Computed values

aqueous reaction Si(NH2)(OH)2-N(SiH3)2 + HF + H3O⁺ (Si–N cleavage, silicon nitride cluster model), associative reaction path, 1 M etchant as a preformed complex, 3 added explicit waters by ωB97M-V/SMD//B3LYP-D4 (remark: this method missed its lab check; probably overstates the barrier, as another protonated group would leave first; ωB97M-V's Si-N barriers are far below those from measured etch rates) → gas-phase electronic term ΔE‡_gas of the Gibbs energy of activation at 25 °C 16.2 kJ/mol, solvation part of ΔG_act (continuum model, T = 25 °C) 13.6 kJ/mol, contribution of the zero-point energy change to the free energy of activation at 25 °C -6.4 kJ/mol, thermal contribution to the activation enthalpy (excluding zero-point energy) at 25 °C -1.5 kJ/mol, ΔG‡ − ΔH‡ at 25 °C (entropic term, −TΔS‡) 3.7 kJ/mol
wet-etch step in which aqueous OH⁻ breaks the W-O bond of the WO3 cluster model WO2(OH)-OWO2OH, extra explicit H2O: 6, etchant: 1 mol/L, reaction type: hydrolysis by ωB97M-V/SMD//B3LYP-D4 (remark: this method missed its lab check; the metal has fewer neighbors than in many solids, so may react far more easily than its film; the metal may hold too few waters; ωB97M-V's barriers on metals are below measured ones; forms with a further bridge, which can be much lower, were left out) → gas-phase electronic term ΔE‡_gas of the Gibbs energy of activation at 25 °C 27.9 kJ/mol, solvation part of ΔG_act (continuum model, T = 25 °C) -3.4 kJ/mol, contribution of the zero-point energy change to the free energy of activation at 25 °C -7.5 kJ/mol, thermal contribution to the activation enthalpy (excluding zero-point energy) at 25 °C 0.4 kJ/mol, ΔG‡ − ΔH‡ at 25 °C (entropic term, −TΔS‡) -1.1 kJ/mol
the aqueous cleavage of the Si-C bond of Si(OH)3-CH2OH (a cluster model of a low-k film, as made or after a plasma) by acid hydrolysis with H3O⁺, 3 further explicit waters, etchant at 1 mol/L, dissociative path by ωB97M-V/SMD//B3LYP-D4 (remark: this method missed its lab check; probably too high, as the hydronium must stay beside the bond) → gas-phase electronic term ΔE‡_gas of the Gibbs energy of activation at 25 °C 84.0 kJ/mol, solvation part of ΔG_act (continuum model, T = 25 °C) 41.5 kJ/mol, contribution of the zero-point energy change to the free energy of activation at 25 °C 3.2 kJ/mol, thermal contribution to the activation enthalpy (excluding zero-point energy) at 25 °C -5.0 kJ/mol, ΔG‡ − ΔH‡ at 25 °C (entropic term, −TΔS‡) 63.1 kJ/mol
aqueous cleavage of the Si-O bond of Si(CH2SiH3)(OH)2-OSiH3 (a cluster model of a low-k film or a silane's monolayer) by OH⁻, with 3 extra explicit water molecules and 1 M etchant, via an associative route by ωB97M-V/SMD//B3LYP-D4 (remark: this method missed its lab check) → gas-phase electronic term ΔE‡_gas of the Gibbs energy of activation at 25 °C 28.3 kJ/mol, solvation part of ΔG_act (continuum model, T = 25 °C) 24.0 kJ/mol, contribution of the zero-point energy change to the free energy of activation at 25 °C 2.8 kJ/mol, thermal contribution to the activation enthalpy (excluding zero-point energy) at 25 °C -6.0 kJ/mol, ΔG‡ − ΔH‡ at 25 °C (entropic term, −TΔS‡) 14.7 kJ/mol